Simulation summary

vdW-DF-C09 predicts that the (11-20) surface of Mg4CdTe5 (space group R3m) (6.8 Å film) has an E_vac − E_CBM of 3.26 eV.

DFT (r2SCAN) predicts that Sc₂ZrAlC (space group No. 123) has a second-order elastic constant C33 of 296.3 GPa, a second-order elastic constant C44 of 86.85 GPa, an isotropic Poisson ratio (VRH) of 0.181, a longitudinal sound velocity vl (polycrystalline) of 7.835 km/s, a polycrystalline shear wave velocity of 4.889 km/s and a Debye temperature (elastic) of 609.0 K.